DFT-r2SCAN run on NiAs-type titanium monoselenide finished: crystal density = 6.140 g cm⁻³, average nearest-neighbor distance = 2.600 Å, cell length a = 3.427 Å, c = 6.747 Å, average distance from the Se site to its 6 nearest neighbors = 2.600 Å; vs experimental value: a = 3.559, c = 6.22 Å (NiAs type)
WC run on Mg3YTe4 [Cmmm, no. 65] finished: theoretical energy gap = 0.00 eV
optPBE-vdW run on U4Te3O4 [I4/mmm, no. 139] finished: maximum spin magnetic moment on a single atom = 2.483 μB
DFT-r2SCAN run on MnCo2Pb [Fm-3m, no. 225], +0.75% uniaxial strain along [001] finished: electronic DOS in a window of about ±0.2 eV centered on the Fermi energy = 0.664 states/eV per atom, Fermi velocity averaged over the Fermi surface = 3.892 10⁵ m/s, spin polarization near the Fermi level = -26.78 %, maximum spin magnetic moment on a single atom = 3.595 μB, energy difference ΔE with respect to the unstrained lattice = 0.291 meV/atom, axial stress under uniaxial loading (tensile positive) = 0.874 GPa
r²SCAN+D3(BJ) run on As4Te3 [R-3m, no. 166] finished: average volume per atom = 25.5 Å3/atom
SCAN run on AgPt3Cu2Al3 [Pmm2, no. 25] finished: electronic DOS in a window of about ±0.2 eV centered on the Fermi energy = 0.383 states/eV per atom
HSE06+D3 run on C4H8N2O4 [C2/m, no. 12], +3.6% shear strain between [100] and [010] (remark: doubtful) finished: conduction-band effective mass = 1.71 m0
SevenNet-l3i5 (machine-learned potential) run on Zr4Ti4ZnAg3 [I4mm, no. 107] finished: E_f = -0.10 eV per atom
MACE-MPA-0 (machine-learned potential) run on Mo3Rh2Cu3 [R32, no. 155] finished: B_0 = 222 GPa
HSE03 run on ScFeC2 [Amm2, no. 38], on the lattice of ErFeC2 finished: total magnetic moment per atom = 0.57 Bohr magnetons per atom
GW (G0W0 from r²SCAN) run on InGaSSe [R3m, no. 160], -0.8% biaxial strain in the (0001) plane finished: theoretical energy gap = 1.98 eV
GAM run on Ba2RuHgN [P4/mmm, no. 123] finished: stiffness matrix element C33 = 196.6 GPa, stiffness matrix element C44 = 21.21 GPa, ν_VRH = 0.275, v_L (polycrystal) = 3.355 km/s, transverse elastic wave velocity in the polycrystal = 1.868 km/s, Debye temperature from elastic wave velocities = 204.3 K